ordered Ba$_{0.5}$Ca$_{0.5}$MgAu$_2$Sn (C222)
functional: r²SCAN
mean distance from Ca to its 16 nearest neighbours: 3.604 Å